| compound | symmetry | method | permittivity at 633 nm (ε1) | permittivity at 633 nm (ε2) |
|---|---|---|---|---|
| W₂Mo | C2/m, no. 12 | r2SCAN meta-GGA | 5.2 | 29 |
| YNbRu2 | P4/mmm | r2SCAN meta-GGA | 12 | 28 |